Computed values

Nb2C (P-3m1), dilute limit of Te doping by r2SCAN meta-GGA -> solution energy of Te on the Nb site 3.35 eV, Nb-site substitutional solution enthalpy of Te at solute saturation 4.14 eV, volume change per Te atom substituting for Nb 6.0 Å3, Te–vacancy binding energy for Te on the Nb site 1.93 eV